Computed values

When K<sub>2</sub>CoF<sub>2</sub>Br<sub>2</sub> (C2/m) ((001) biaxial strain, ε = +1%) is calculated with PBEsol+DMFT, the theoretical electronic band gap is 4.9 eV.
We ran DFT-HSE06 on Ta<sub>2</sub>Nb<sub>2</sub>Pt (Cm) (+3.6% [010] uniaxial strain, lateral dimensions fixed) and found that its theoretical electronic band gap is 0.0 eV.
When C49 TiSi<sub>2</sub> ((100) biaxial strain, ε = -2%) is calculated with DFT-r2SCAN, the theoretical electronic band gap is 0.0 eV. Experiment gives unstrained TiSi2 (C49, Cmcm) a band gap of 0 eV (metallic, no gap).
We ran HSE12 on IrPt (Pm-3m) and found that its theoretical electronic band gap is 0.0 eV.
We ran DFT-HSE06 on BaAg<sub>2</sub>Se<sub>2</sub> (I4/mmm) and found that its theoretical electronic band gap is 1.5 eV.
We ran r2SCAN+D3(BJ) on YCd<sub>2</sub>SbO<sub>6</sub> (R3) and found that its theoretical electronic band gap is 2.6 eV.
We ran DD-RSH-CAM on InAl<sub>3</sub>P<sub>4</sub> (I-42m) and found that its theoretical electronic band gap is 2.4 eV.
We ran DFT-HSE06 on Mg<sub>2</sub>Cd<sub>3</sub>S<sub>3</sub>Se<sub>2</sub> (R3m) (+3% biaxial strain parallel to (0001), zero out-of-plane strain) and found that its theoretical electronic band gap is 1.9 eV.
When InAsO<sub>4</sub> (I4<sub>1</sub>/a) (with the lattice vectors of BiAsO<sub>4</sub>) is calculated with DFT-HSE06, the theoretical electronic band gap is 2.1 eV.
When InAlSTe (Pm) ((001) biaxial strain, ε = -1%) is calculated with DFT (LDA), the theoretical electronic band gap is 0.5 eV.
We ran DFT-PBEsol on Rb<sub>2</sub>CuBr<sub>3</sub>Cl (Amm2) (remark: not the ground state) and found that its theoretical electronic band gap is 0.0 eV.
When Sc3Se2S2 (C2/m) is calculated with DFT-PBEsol, the theoretical electronic band gap is 0.0 eV.